Simulation summary

We ran r2SCAN+SOC on a neutral platinum-site vacancy in Pt-In compound PtIn5 in I4/mcm, #140 (24-atom supercell, Pt-rich conditions) (remark: doubtful: it includes the strain energy of another functional's geometry) and found that its formation energy is 1.91 eV. When a neutral bismuth-site vacancy in molybdenum bismuth fluoride (MoBiF6) in R-3, #148 (32-atom supercell, referenced to the pure elements) is calculated with PBEsol, the formation energy is 0.72 eV. When a neutral lead-site vacancy (next to 5 Se and 1 Te) in Pb5SSe3Te in I4mm, #107 (30-atom supercell, referenced to the pure elements) is calculated with vdW-DF2 (remark: doubtful: it includes the strain energy of another functional's geometry), the formation energy is 2.08 eV. When a neutral cobalt-site vacancy in scandium iridium cobalt boride (ScIrCoB2) in I-4m2, #119 (25-atom supercell, referenced to the pure elements) is calculated with AM05 (remark: doubtful: it includes the strain energy of another functional's geometry), the formation energy is 2.56 eV. When a neutral Se-on-S antisite (next to 3 Ga) in In2Ga2SSe3 in Pm (32-atom cell, from the pure elements) is calculated with PET-OMat-S+D3(BJ) (machine-learned potential), the formation energy is 0.18 eV. When a neutral phosphorus-site vacancy in CoPTe in Pmn2_1, #31 (24-atom supercell, referenced to the pure elements) is calculated with SevenNet-l3i5 (machine-learned potential), the formation energy is 1.84 eV. We ran HSE06 on a neutral selenium-on-palladium antisite defect (12-fold site) in palladium tin selenide (Pd5SnSe) in P4/mmm, #123 (28-atom supercell, referenced to the pure elements) (remark: doubtful: it includes the strain energy of another functional's geometry) and found that its formation energy is 1.68 eV. When a neutral gallium-site vacancy (site 3 of 4) in InGa4NAs4 in Cm, #8 (30-atom supercell, referenced to the pure elements) is calculated with AM05 (remark: doubtful: it includes the strain energy of another functional's geometry), the formation energy is 3.08 eV. We ran PBEsol on a neutral Ti vacancy (site 2 of 3) in Ti3TaWC5 in R3m (40-atom cell, from the pure elements) (remark: doubtful: the cell's symmetry or starting geometry may have kept it from a lower structure) and found that its formation energy is 7.76 eV. When a neutral silicon-site vacancy (site 3 of 3) in ordered Sn0.0625Ge0.75Si0.1875 in P3m1, #156 (64-atom supercell, referenced to the pure elements) is calculated with SG4 (remark: doubtful: it includes the strain energy of another functional's geometry), the formation energy is 1.96 eV. When a neutral scandium-on-indium antisite defect in Sc-Pd-Ag-In compound Sc4Pd2AgIn in R-3m, #166 (32-atom supercell, referenced to the pure elements) is calculated with OFR2 (remark: doubtful: it includes the strain energy of another functional's geometry), the formation energy is 1.68 eV. We ran AM05 on a neutral calcium-site vacancy in calcium platinum arsenide (CaPtAs) in P-6m2, #187 (24-atom supercell, referenced to the pure elements) (remark: doubtful: it includes the strain energy of another functional's geometry) and found that its formation energy is 4.23 eV. We ran AM05 on a neutral germanium-site vacancy (site 2 of 5) in ordered Ge0.3125Si0.6875 in P3m1, #156 (64-atom supercell, Si-rich conditions) (remark: doubtful: it includes the strain energy of another functional's geometry) and found that its formation energy is 2.51 eV. We ran PBEsol on a neutral iron-on-tantalum antisite defect in Ta-Ru-Fe-Al compound TaRuFeAl in F-43m, #216 (32-atom supercell, referenced to the pure elements) and found that its formation energy is 1.74 eV. When a neutral nitrogen-site vacancy (next to 3 Cr and 3 Ti) in Ti4CrCN4 in R-3m, #166 (40-atom supercell, referenced to the pure elements) is calculated with PBEsol, the formation energy is 1.80 eV. We ran r2SCAN+rVV10 on a neutral titanium-on-zirconium antisite defect in zirconium titanium nickel antimonide (Zr2TiNi4Sb4) in I-42m, #121 (33-atom supercell, referenced to the pure elements) (remark: doubtful: it includes the strain energy of another functional's geometry) and found that its formation energy is 0.45 eV.